DFT results

[HSE06] TaNb6Mo2 (space group C2/m), (100) surface, 9.7 Å film: work function Φ = 3.71 eV
[optPBE-vdW] Ag3Cu2(110) slab (space group I4/mmm, no. 139), 7.9 Å thick: work function Φ = 4.57 eV
[r2SCAN] Pt7Cu5 (space group C2/m), (010) surface, 8.1 Å film: work function Φ = 4.99 eV
[HISS] HfTa3C2As2 (space group P3m1), (11-20) surface, 8.3 Å film: work function Φ = 4.20 eV
[r2SCAN+D3(BJ)] Hf2TaS4Se2 (space group C2/m, no. 12), two-dimensional structure, thickness of 3 layers: work function Φ = 5.21 eV
[HSE06] Ti4Al(100) slab (space group Imma, no. 74), 4.4 Å thick: work function Φ = 4.15 eV
[r2SCAN] Au2Sb(0001) slab (space group P6_3/mmc, no. 194), 12.8 Å thick (remark: doubtful): work function Φ = 4.66 eV
[r2SCAN] ilmenite-type cobalt titanium trioxide(0001) slab, 18.4 Å thick: work function Φ = 4.58 eV
[PBEsol] TaW4Mo4, (100) film, about 10 Å thick (on the ordered crystal's own axes), with Cr for the outermost Mo: work function Φ = 3.94 eV
[r2SCAN] Ir4Co5, thin film exposing the (110) face, roughly 11 Å in thickness, a {100} face of the cubic parent, outermost cobalt substituted with ruthenium (remark: doubtful): work function Φ = 5.26 eV
[PBEsol] ordered W0.75Mo0.25C, thin film exposing the (100) face, ~7 Å slab cut parallel to {11-20} of the hexagonal parent structure, with Nb occupying the outermost Mo sites: work function Φ = 4.46 eV
[PBEsol] LaZrNi2Ge2 (space group P-3m1), (11-20) surface, 4.2 Å film: work function Φ = 3.70 eV